Calculated properties

hydroxylated α-cristobalite SiO2(101) (single silanols, 4.9 OH/nm²), band of the O-H stretch of OH bonded to Hf (the highest in wavenumber of 3 such; one mode per cell) at the reacting site before the step Hf-O-H* + SiH(NMe2)3 → Hf-O-SiH(NMe2)2* + HNMe2 (earlier: HfCl4 binds at O-H and loses Cl as HCl, then H2O replaces the grafted group's Cl with OH, releasing HCl (three times)), computational cell 1.6 nm² in area by PBEsol (remark: such values missed their lab check in r2SCAN+rVV10) => band position (harmonic approximation) 3828 cm⁻¹